low-density a-InGaZnO₄ model with ρ = 5.53 g·cm⁻³, Ga atom (neighbours O at 1.83, 1.84, 1.85 and 1.88 Å; nearest metal Ga at 3.06 Å; 2.33 Å from the defect) at interstitial H (charge +1; as a hydroxyl; nearest metals Ga at 2.3 Å, In at 2.8 Å, In at 2.9 Å, In at 3.2 Å and In at 3.3 Å) by r²SCAN (remark: not checked against measurements; a learned potential made the glass; without the cell's charged background, about 0.2 eV higher per unit of positive charge; with the core hole its sign may differ) => initial-state Ga 1s binding-energy shift (relative to its element's mean in the defect-free film) 0.17 eV, initial-state Ga 1s binding-energy shift (relative to the same atom without the defect) 0.43 eV
α-cristobalite SiO2(101) with 4.9 single silanols per nm², reaction O-SiMe3* + GaMe3 → O-GaMe2* + SiMe4 (inhibitor's displacement; following O-H* + SiMe3(NMe2) → O-SiMe3* + HNMe2; the grafted Si is bonded to one O of the surface), 1.63 nm² cell by RPBE//r2SCAN+rVV10 (remark: not checked against measurements) => adsorption energy before reaction (negative if bound) 0.19 eV, reaction energy (from the separated reactants to the separated products) 0.10 eV, reaction energy (from the separated reactants to the separated products, at the best site found) 0.01 eV, reaction energy (from the separated reactants to the adsorbed products, before desorption) 0.43 eV, desorption energy of the gaseous product -0.33 eV